Pt2TiS3Se3 (P3m1), -4.5% biaxial strain in the (0001) plane / r²SCAN+D3(BJ) / lowest optical phonon at the zone centre (negative if imaginary) 16.23 cm⁻¹